Calculated properties

formula	space group	method	maximum longitudinal piezoelectric stress coefficient [C m⁻²]	maximum longitudinal piezoelectric strain coefficient [pC/N]	maximum shear piezoelectric charge constant [pC/N]	absolute value of the hydrostatic piezoelectric charge coefficient [pC/N]	effective g33 along the optimum direction [mV m/N]	max. coupling kt² [%]
O8ScSi2Ta	I-4m2	DFT-r2SCAN	0.50	2.0	4.2	0.0	16.6	0.5